Computed values

When the (0001) hexagonal Li3Sb surface (space group P63/mmc) (slab thickness = 16.7 Å) is calculated with GGA-PBE, the surface energy is 0.4 J/m2. When the (11-20) surface of Hf2Zr2CN3 (space group P-3m1) (6.3 Å film) is calculated with GGA-PBEsol, the surface energy is 3.0 J/m2. We ran PET-MAD-S 1.6 (machine-learned potential) on the (010) W2Si3Ge surface (space group Amm2) (slab thickness = 4.6 Å) and found that its surface energy is 2.1 J/m2. We ran PBE+D3(BJ) on the (100) surface of Si2CGe (space group P-4m2) (5.2 Å film) (remark: doubtful: it includes the strain energy of another functional's geometry) and found that its surface energy is 1.4 J/m2.